| compound | symmetry | system | functional | result | lab value |
|---|---|---|---|---|---|
| TaPtSi2 | Pmn21 | - | DFT-PBEsol | electronic density of states near the Fermi level (within about 0.2 eV) 0.648 states/eV per atom | - |
| WSi2 | P6/mmm | - | DFT (r2SCAN) | electronic density of states near the Fermi level (within about 0.2 eV) 0.400 states/eV per atom; Fermi velocity averaged over the Fermi surface 8.388 10⁵ m/s | - |
| NbMo2S3Se3 | P3m1 | +2.25% biaxial strain in the (0001) plane | TPSS | electronic density of states near the Fermi level (within about 0.2 eV) 0.298 states/eV per atom | - |
| CrWB2 | No. 38 | +1.2% biaxial strain in the (100) plane | DFT (LDA) | electronic density of states near the Fermi level (within about 0.2 eV) 0.605 states/eV per atom; Fermi velocity averaged over the Fermi surface 4.028 10⁵ m/s; strain energy E_s 5.520 meV per atom; direction-averaged in-plane stress σ_ip (positive for tension) 7.916 GPa | - |
| Mg4Ni3 | No. 12 | -4.5% biaxial strain in the (001) plane | DFT-PBEsol | electronic density of states near the Fermi level (within about 0.2 eV) 0.610 states/eV per atom; strain energy E_s 13.69 meV per atom; direction-averaged in-plane stress σ_ip (positive for tension) -2.527 GPa | - |
| NiAuSn8 | No. 21 | - | DFT (r2SCAN) | electronic density of states near the Fermi level (within about 0.2 eV) 0.384 states/eV per atom | - |
| GaBSb2 | No. 160 | - | PBEsol+SOC | electronic density of states near the Fermi level (within about 0.2 eV) 0.068 states/eV per atom | - |
| FeTiO3 | R3c | - | vdW-DF-C09 | electronic density of states near the Fermi level (within about 0.2 eV) 0.741 states/eV per atom; max. atomic spin moment m_s 3.248 μB | FeTiO3 (ilmenite, R-3): ordered moment = 4 μB (for Fe) |
| NaPt3C | P6/mmm | on the lattice of NaPt3B | DFT-PBEsol | electronic density of states near the Fermi level (within about 0.2 eV) 0.203 states/eV per atom | - |
| B11 TiCu | - | +0.75% uniaxial strain along [110] | WC | electronic density of states near the Fermi level (within about 0.2 eV) 0.623 states/eV per atom; Fermi velocity averaged over the Fermi surface 3.792 10⁵ m/s | - |
| Ag5CuIn2 | No. 25 | - | PW91 | electronic density of states near the Fermi level (within about 0.2 eV) 0.339 states/eV per atom | - |
| InGaNSb | No. 160 | - | DFT-PBEsol | electronic density of states near the Fermi level (within about 0.2 eV) 0.215 states/eV per atom | - |